First-principles data

Formula & Case & Method & Remark & Result \\
\hline
O vacancy with added N near the SiO2/Si(001) interface (model 3) & in the amorphous SiO2, 5.6 Å away from interface 1 & HISS & one site in one model; the same calculation in HSE06 missed its lab check & energy of the 0/-1 charge transition level above the valence-band maximum of silicon 0.12 eV \\
silicon vacancy (V_Si) in the vicinity of the Si(001)-Al2O3 interface & 3.0 Å into the Si from interface 2, the lower (001) face of Si against Al2O3, at a site bonded to 4 Si & TASK & one site in one model; a broken-symmetry spin state; the same calculation in HSE06 missed its lab check & energy of the 0/-1 charge transition level above the valence-band maximum of silicon 0.47 eV \\
a Si dangling bond (backed by two Si and one O) with As in place of the Si near the interface of HfO2 on Si(001) & 0.5 Å into the Si from interface 1, the upper (001) face of Si against HfO2 & r²SCAN & one site in one model; the same calculation in HSE06 missed its lab check & energy of the 0/-2 charge transition level above the valence-band maximum of silicon 0.61 eV \\
V_Si-3H complex near the Si3N4/Si(001) interface & in the silicon, 3.8 Å away from interface 1 & HISS & one site in one model; the same calculation in HSE06 missed its lab check & energy of the +1/0 charge transition level above the valence-band maximum of silicon 0.52 eV; energy of the 0/-1 charge transition level above the valence-band maximum of silicon 1.18 eV \\
a Si vacancy near the interface of Si2N2O on Si(001) & 3.5 Å into the Si from interface 1 & TASK & one site in one model; one charge is only metastable; the same calculation in HSE06 missed its lab check & energy of the -2/-3 charge transition level above the valence-band maximum of silicon 1.38 eV \\
a Si dangling bond (backed by two N and one O) with As in place of the Si near the interface of Si4O5N2 on Si(001) & 4.1 Å into the amorphous Si4O5N2 from interface 1 & HISS & one site in one model; the same calculation in HSE06 missed its lab check & energy of the 0/-1 charge transition level above the valence-band maximum of silicon 1.30 eV \\
interstitial H near the interface of ZrO2/SiO2 on Si(001) & 0.7 Å into the amorphous SiO2 from interface 2, the first interface of SiO2 with ZrO2, bonded to 1 O at charge +1, bonded to 1 Zr at charge -1 & r²SCAN & one site in one model; one charge is only metastable; the H stays a proton, with its electrons on the stack's own atoms; its depth differs with its charge; the same calculation in HSE06 missed its lab check & energy of the 0/-1 charge transition level above the valence-band maximum of silicon -1.58 eV \\
O vacancy close to the Si(001)/HfSiO4 interface & in a-HfSiO4 at a distance of 5.6 Å from interface 1, where the upper Si(001) surface meets HfSiO4, position coordinated to 1 Hf and 1 Si & HISS & one site in one model; one charge is only metastable; the same calculation in HSE06 missed its lab check & energy of the +1/0 charge transition level above the valence-band maximum of silicon -0.09 eV \\
an O vacancy near the interface of Hf0.5Zr0.5O2/SiO2 on Si(001) & 4.6 Å into the amorphous Hf0.5Zr0.5O2 from interface 2, the first interface of SiO2 with Hf0.5Zr0.5O2, at a site bonded to 2 Hf + 1 Zr & HISS & one site in one model; one charge is only metastable; the glass itself may hold the carrier; a nearby site is lower; a lower state of another sort isn't counted; not converged with the cell's size; a lower structure may be missing; the same calculation in HSE06 missed its lab check & energy of the +2/0 charge transition level above the valence-band maximum of silicon 1.50 eV \\